First-principles data

Task: estimate the DFT (PBEsol) result for La2Rh4AgAs3 in C222.
Answer: density of states within about 0.4 eV of the Fermi level 0.555 states/eV per atom

Q: What does DFT (PBEsol) give for Al2B2P3As in No. 156?
A: The elastic constant C33 is 292.9 GPa, the elastic constant C44 is 39.05 GPa, the Poisson's ratio (Hill average) is 0.275, the Vickers hardness (empirical estimate) is 8.133 GPa, the longitudinal speed of sound in a polycrystal is 7.462 km/s and the transverse speed of sound in a polycrystal is 4.157 km/s.